DFT results

| Compound | Space group | Case | Theory | Remark | Result |
|---|---|---|---|---|---|
| H atom loss on electron ionization of gaseous MoO2H2 leaving a rearranged MoO2H⁺ cation and 2 free electrons | - | - | B2GP-PLYP-D3(BJ)//ωB97X-D3(BJ) | not checked against measurements | thermochemical threshold energy at 0 K 11.22 eV |
| a single Ti adatom on 4H-SiC(0001), with one H on each top Si atom | - | including any reaction with the surface | HSE06+D3(BJ)//r²SCAN+rVV10 | the same calculation in r2SCAN+rVV10 missed its lab check; it reacts with the surface, and a lower structure may well be missing | binding energy against the free atom (positive if bound) 1.45 eV |
| gaseous HfOF2 | - | name: difluorooxohafnium | ωB97M-V without VV10//ωB97X-D3(BJ) | - | dipole moment 4.58 D |
| low-density amorphous InGaZnO4 (5.53 g/cm³) | - | O atom (bonded to 3 In and 1 Zn; 3.63 Å from the defect) at interstitial H (charge +1; as a hydroxyl; nearest metals Zn at 2.5 Å, In at 2.6 Å, In at 2.6 Å, In at 2.7 Å and Ga at 2.9 Å) | LAK on r²SCAN geometries | such values missed their lab check; a learned potential made the glass | quadrupole coupling C_Q of ¹⁷O -2.74 MHz |
| clean ruthenium (0001) surface | - | HfI4 adsorbed on a full inhibitor layer of aniline (bound by aniline → C6H6N* + ½ H2; 1.9 per nm²), 1.57 nm² cell | r²SCAN+rVV10 | not checked against measurements | molecular adsorption energy (negative if bound) -1.99 eV |
| the reaction HCN* → CN* + H* on Si-terminated PtSi(011) (axes b < a < c) | - | - | rev-vdW-DF2 | the saddle is mainly another motion than the bond's breaking | C-H distance in the transition state (breaking bond) 1.10 Å; magnitude of the transition state's imaginary frequency (rigid slab) 170 cm-1; net Bader charge on the adsorbate in the transition state -0.36 e; zero-point correction to the forward barrier -0.09 eV |
| S atom loss from the rearranged gas-phase VS2⁺ ion to give VS⁺ | - | - | ωB97M-V//ωB97X-D3(BJ) | not checked against measurements; unsure, as CCSD(T) disagrees; spin-contaminated | dissociation energy at 0 K 4.10 eV |
| balanced reaction MoI4(g) + 2 CH3OH(g) ⟶ Mo(s) + 4 HI(g) + 2 HCHO(g) | - | - | ωB97M-V with measured sublimation enthalpies | this method missed its lab check | reaction enthalpy at 298 K 1.64 eV |
| clean copper (111) surface | - | reaction Hf(NMe2)4 → C8H23HfN4* + H* (by C-H scission; Hf(NMe2)4 = tetrakis(dimethylamido)hafnium) at a full inhibitor layer of hexafluoroacetylacetone (enol) (bound by Hhfac → C5HO2F6* + ½ H2; 2.7 per nm²), 1.48 nm² cell, gas at 10 Pa | transition-state theory on optB88-vdW//r²SCAN+rVV10 | not checked against measurements; the inhibitors move aside, over an unknown barrier; with estimated vibrations | Arrhenius activation energy of the reaction from the adsorbed state (250 °C) 0.93 eV; log10 of the rate constant of the reaction from the adsorbed state in s⁻¹ (250 °C) 1.0; log10 of the reverse rate constant in s⁻¹ (250 °C) 7.8; log10 of the reaction probability per collision (250 °C) -11.2 |
| Ti_ad on Si-terminated C54-TiSi2(111) | - | ideal cut, with a the shortest axis and c the longest | RPBE | not checked against measurements; uses lower magnetic states in which it wasn't relaxed; another, rearranged cut of this plane is lower | effective formation energy (against the bulk, stoichiometric crystal at 300 °C) 1.25 eV |
| the third transition state in the aqueous cleavage of the In-O bond of In(OH)2(H2O)-OZn(OH)(H2O)2 (a cluster model of an oxide of In, Ga, Zn or Sn, such as IGZO or ITO) by H2O2 (keeping its O-O bond) | - | 3 further explicit waters, etchant at 1 mol/L, a path on which the metal first binds the new group; at this point: H transfer | ωB97M-V/SMD//B3LYP-D4 | - | In-O Wiberg bond order (bond to the leaving group) 0.25; intrinsic atomic orbital charge on the central In 1.56 e; intrinsic atomic orbital charge on the leaving O -0.86 e |
| gas-phase ion-pair formation e⁻ + InMe(OMe)2 → InMe(OMe)⁺ + OCH3⁻ + e⁻ | - | - | ωB97M-V//ωB97X-D3(BJ) | not checked against measurements | thermochemical threshold energy at 0 K 8.16 eV |
| Si(100)-(2×1):Cl with one Cl on each dimer atom | - | etch step (*Si)2SiCl2 + HCl(g) → (*Si)SiCl3 + *SiH (HCl breaking the Si-Si back bond; once the site has reacted with 1 HCl), 1.18 nm² cell | r²SCAN+rVV10 | includes the strain of a crowded layer | length of the new Si-Cl bond in the product 2.04 Å; length of the new Si-H bond in the product 1.48 Å |
| gas-phase ion-pair dissociation e⁻ + GaFCl2 → GaFCl⁺ + Cl⁻ + e⁻ | - | - | ωB97M-V//ωB97X-D3(BJ) | not checked against measurements | thermochemical threshold energy at 0 K 9.14 eV |
| an isolated pair of neutral Ti and Hf atoms | - | lowest electronic state found, spin-unrestricted | scalar-relativistic MP2 | unlike r2SCAN's | net number of unpaired spins (1.3 Å apart) 2; net number of unpaired spins (1.4 Å apart) 2 |
| F-doped silicon oxide (SiOF) with 7 at.% F (amorphous Si36F8O68 model) | - | reaction Si-F + H2O → Si-OH + HF of one molecule with one Si-F bond, at one 1.58 Å bond picked for a low transition state, with the attacked Si bonded to 1 F and 3 O, and the leaving F to 1 Si | PBE0-D3(BJ) on r²SCAN+rVV10 geometries | the same calculation in r2SCAN+rVV10 missed its lab check on reaction energies; the glass is a bond-switching model | reaction energy (from the free gas and the empty glass, with the by-product removed to the gas, negative if favourable) 0.24 eV |
| MgSiO3 with an amorphous structure | - | reaction Mg-O + HF → Mg-F + H-O of one molecule with one Mg-O bond, at one 3.05 Å bond picked as typical, with the attacked Mg bonded to 5 O, and the leaving O to 2 Si at angles of 77° and 149° to the bond | PBE0-D3(BJ) on r²SCAN+rVV10 geometries | barely checked against measurements; a learned potential made the glass; other bonds change too; probably about 0.2 eV too low, to judge by coupled cluster on molecules; the search is unsure in glasses with a metal; the attacked bond doesn't fully break | activation barrier (from the molecule's lowest state beside the bond) 1.16 eV |
| the aqueous equilibrium [GeCl4(H2O)] + Cl⁻ ⇌ [GeCl5(H2O)]⁻ | - | - | ωB97M-V/SMD//B3LYP-D4 with 12 explicit outer waters | this method missed its lab check; the method's mean absolute error on like measurements is 1.8 log units; a species often fell apart among outer waters | log10 of the binding constant at 25 °C 0.4; standard Gibbs energy of reaction at 25 °C -2.5 kJ/mol |
| gas-phase oxidative addition of NH3 to MoCl4 to form MoH(NH2)Cl4 | - | - | CCSD(T)//ωB97X-D3(BJ) | the same calculation in ωB97M-V missed its lab check on activation energies; its basis overbinds saddles with such heavy atoms, so the barrier is probably too low | activation enthalpy at 298 K (from separated reactants, singlet path) 144.4 kJ/mol |
| Al2O3 on Ge(001) | - | mean line of the regular O atoms inside the amorphous Al2O3 in a stack | PBEsol ΔSCF on HSE06 geometries | one small model of the interface | core-level O 1s binding energy (from the valence band maximum of Ge, calibrated to one measured line) 531.19 eV |
| a-InZnO (In:Zn = 2:1) | - | O atom (neighbours Zn at 1.86 Å (which has 4 O), In at 2.04 Å (5 O), In at 2.13 Å (6 O); 2.33 Å from the defect) at an O vacancy holding two H (charge +1; as two H on metals; the missing O was bonded to 3 In and 1 Zn; nearest metals In at 2.2 Å, In at 2.2 Å, In at 2.5 Å, Zn at 2.6 Å and In at 3.3 Å) | HSE06 on r²SCAN geometries | a learned potential made the glass; the structure isn't a minimum in HSE06; this form is never the stable one in HSE06 | net s spin on the atom (in its PAW sphere) 0.005 electrons; net p spin on the atom (in its PAW sphere) 0.113 electrons |
| HfZrO4 | Pc | Ta on Hf's site next to interstitial H, polar orthorhombic phase, Hf and Zr in alternate (001) planes, charge 0, C1 symmetry, atom: the defect's H, with 1 Ta, 5 O and 1 Zr as neighbours | r2SCAN meta-GGA | - | single-atom (Einstein) wavenumber (stiffest axis, with all other atoms held) 1770 cm-1; single-atom (Einstein) wavenumber (middle axis, with all other atoms held) 1235 cm-1; single-atom (Einstein) wavenumber (softest axis, with all other atoms held) 1162 cm-1 |
| amorphous 1:3:6 indium-gallium-zinc oxide | - | Zn atom (bonded to 4 O; 3.31 Å from the defect) at an O vacancy (charge +2; the missing O was bonded to 1 In and 3 Zn; nearest metals Zn at 2.2 Å, In at 2.4 Å, Zn at 2.8 Å, Ga at 3.0 Å and Zn at 3.0 Å) | LAK on r²SCAN geometries | such values missed their lab check; a learned potential made the glass | quadrupole coupling C_Q of ⁶⁷Zn -22.8 MHz |
| H-transfer step from adsorbed BH2F to the W(110) surface, BH2F* → BHF* + H* | - | - | r²SCAN+rVV10//rev-vdW-DF2 | the same calculation in rev-vdW-DF2 missed its lab check | activation barrier from the adsorbed reactant 0.01 eV; energy of the transition state relative to the gas-phase reactant -2.52 eV |